[PET-OMat-S (machine-learned potential)] AgPtMg6 (space group I4/mmm, no. 139): bulk modulus = 51 GPa